Computed values

Calculations on TiMnFePt [F$\bar{4}$3m] (+1.5% biaxial strain in the (001) plane) with PBEsol yield a N(E) within ~0.2 eV of E$_F$ of 0.452 states/eV per atom, an average Fermi velocity of 3.055 10⁵ m/s, an electron spin polarization in an energy window around E$_F$ of 42.79 %, a largest local spin magnetic moment μ$_{spin}$ of 3.295 Bohr magnetons, a magnetocrystalline anisotropy per atom (positive favours an easy axis over an easy plane) of -0.056 meV per atom and a MAE per unit volume (positive for easy-axis anisotropy) of -0.663 MJ/m³.
With LDA, we obtain for FeCoPdNi [P2/m] a N(E) within ~0.2 eV of E$_F$ of 0.986 states/eV per atom, an average Fermi velocity of 3.060 10⁵ m/s, an electron spin polarization in an energy window around E$_F$ of -66.57 % and a largest local spin magnetic moment μ$_{spin}$ of 2.721 Bohr magnetons.
Calculations on SnNS$_3$ [R$\bar{3}$] (-3.6% uniaxial strain along [11-20], other dimensions held) with r²SCAN+rVV10 yield a N(E) within ~0.2 eV of E$_F$ of 0.205 states/eV per atom, a strain energy of 5.774 meV per atom and a uniaxial stress (tension positive) of -2.527 GPa.
With TM, we obtain for Rh2NiAl4 [R-3m] a N(E) within ~0.2 eV of E$_F$ of 0.301 states/eV per atom.
With LDA, we obtain for In$_3$BN$_2$P$_2$ [P3m1] (-2.4% biaxial strain in the (0001) plane) a N(E) within ~0.2 eV of E$_F$ of 0.122 states/eV per atom.
With mBEEF, we obtain for NiAs-type AlAs [P63/mmc] a N(E) within ~0.2 eV of E$_F$ of 0.133 states/eV per atom.
With PBEsol, we obtain for Mg$_3$Lu$_4$Al [P4/mmm] (-1.2% biaxial strain in the (001) plane) a N(E) within ~0.2 eV of E$_F$ of 0.832 states/eV per atom, a strain energy of 0.956 meV per atom and an average in-plane stress (σ$_{xx}$ + σ$_{yy}$)/2 (tensile > 0) of -0.454 GPa.
Calculations on Ti$_6$ZnGa [Pm$\bar{3}$] (+4.5% biaxial strain in the (001) plane, other dimensions held) with PBEsol yield a N(E) within ~0.2 eV of E$_F$ of 1.013 states/eV per atom, a strain energy of 49.66 meV per atom and an average in-plane stress (σ$_{xx}$ + σ$_{yy}$)/2 (tensile > 0) of 11.23 GPa.
With PBEsol, we obtain for Ca2MgRh2 [Immm] a N(E) within ~0.2 eV of E$_F$ of 0.519 states/eV per atom, a Hill-averaged shear modulus G$_H$ of 29.97 GPa, an E$_{VRH}$ of 78.57 GPa, a VRH Poisson's ratio of 0.311, a polycrystalline longitudinal elastic wave velocity v$_l$ of 4.695 km s⁻¹ and a polycrystalline transverse sound velocity of 2.460 km s⁻¹.
Calculations on NiCo$_4$Pd [P3m1] with OFR2 yield a N(E) within ~0.2 eV of E$_F$ of 0.820 states/eV per atom, an electron spin polarization in an energy window around E$_F$ of -61.18 % and a largest local spin magnetic moment μ$_{spin}$ of 1.787 Bohr magnetons.
With SG4, we obtain for ScZrP2 [R-3m] a N(E) within ~0.2 eV of E$_F$ of 0.375 states/eV per atom and an average Fermi velocity of 6.320 10⁵ m/s.
Calculations on SeO$_2$Br$_2$ [P4/mmm] with r2SCAN yield a N(E) within ~0.2 eV of E$_F$ of 0.627 states/eV per atom.
With MVS, we obtain for Sc$_4$AsTe$_4$ [I4/m] a N(E) within ~0.2 eV of E$_F$ of 0.413 states/eV per atom.
With r2SCAN, we obtain for Ag$_2$AuSb$_4$ [C2/m] (+1% biaxial strain in the (001) plane) a N(E) within ~0.2 eV of E$_F$ of 0.469 states/eV per atom, a strain energy of 0.253 meV per atom and an average in-plane stress (σ$_{xx}$ + σ$_{yy}$)/2 (tensile > 0) of 0.344 GPa.
Calculations on Li$_2$PbSi [F$\bar{4}$3m] with vdW-DF-cx yield a N(E) within ~0.2 eV of E$_F$ of 0.358 states/eV per atom, an average Fermi velocity of 5.960 10⁵ m/s, an elastic constant C$_{11}$ of 20.90 GPa, an elastic constant C$_{12}$ of 45.83 GPa and an elastic constant C$_{44}$ of -1.24 GPa.
With PBEsol, we obtain for TiCrAlC [P-3m1] a N(E) within ~0.2 eV of E$_F$ of 0.469 states/eV per atom.
With MVS, we obtain for Cd$_3$Sn$_2$S$_2$Te$_3$ [R3m] a N(E) within ~0.2 eV of E$_F$ of 0.102 states/eV per atom.
Calculations on RuK2F6 [P-3m1] with GAM yield a N(E) within ~0.2 eV of E$_F$ of 0.651 states/eV per atom, an electron spin polarization in an energy window around E$_F$ of -100 % and a largest local spin magnetic moment μ$_{spin}$ of 1.602 Bohr magnetons.
With HSE06, we obtain for L12 TiPd3 [Pm-3m] (-2.4% uniaxial strain along [111]) a N(E) within ~0.2 eV of E$_F$ of 0.251 states/eV per atom, an average Fermi velocity of 3.959 10⁵ m/s, a strain energy of 8.482 meV per atom and a uniaxial stress (tension positive) of -7.421 GPa.
With LAK, we obtain for Hf$_2$Co$_2$Zn [Immm] a N(E) within ~0.2 eV of E$_F$ of 0.769 states/eV per atom.
Calculations on W2TiS6 [P-6m2] with r²SCAN+D3(BJ) yield a N(E) within ~0.2 eV of E$_F$ of 0.177 states/eV per atom.
Calculations on Ir$_5$Pd [P4/mmm] (on the lattice of Pt5Pd) with PBEsol yield a N(E) within ~0.2 eV of E$_F$ of 1.153 states/eV per atom, a Hill-averaged shear modulus G$_H$ of 154.1 GPa, an E$_{VRH}$ of 384.4 GPa, an elastic constant C$_{11}$ of 483.4 GPa, an elastic constant C$_{12}$ of 128.9 GPa and an elastic constant C$_{13}$ of 164.3 GPa.
Calculations on NbIr$_2$Al [Fm$\bar{3}$m] with PBEsol yield a N(E) within ~0.2 eV of E$_F$ of 1.428 states/eV per atom and an average Fermi velocity of 2.305 10⁵ m/s.
Calculations on Fe2AlSi [P4/mmm] with PBEsol yield a N(E) within ~0.2 eV of E$_F$ of 0.888 states/eV per atom, an average Fermi velocity of 2.775 10⁵ m/s, a Hill-averaged shear modulus G$_H$ of 136.4 GPa, an E$_{VRH}$ of 340.7 GPa, an elastic constant C$_{11}$ of 377.9 GPa and an elastic constant C$_{12}$ of 157.5 GPa.